Task: estimate the r²SCAN result for an O atom (bonded to 2 In and 2 Zn; 2.65 Å from the defect) at interstitial H (charge -1; as H on metal; nearest metals In at 1.8 Å, Zn at 2.0 Å, Zn at 2.4 Å, Zn at 2.5 Å and In at 3.2 Å) in a-InGaZnO4 at a low density of 5.24 g/cm³ (remark: such values missed their lab check; a learned potential made the glass; usually not the lowest form at this charge).
Answer: ¹⁷O NMR quadrupolar coupling parameter C_Q -1.98 MHz and electric-field-gradient (EFG) asymmetry η 0.85